With HSE06 on r²SCAN geometries, we obtain for an In atom (bonded to 6 O; to 5 O without the defect; 2.67 Å from the defect) at interstitial H (charge -1; as a hydroxyl; nearest metals Ga at 2.4 Å, Zn at 2.6 Å, Ga at 2.6 Å, In at 2.7 Å and In at 2.9 Å) in InGaZnO₄ (amorphous, quench rate = 3 K/ps) (remark: such values missed their lab check, which had only other elements; a learned potential made the glass; metals trap two of the electrons, and in HSE06 such forms are almost never as stable as charge +1; includes a lasting rearrangement of the glass) a ¹¹⁵In C_Q of -167 MHz.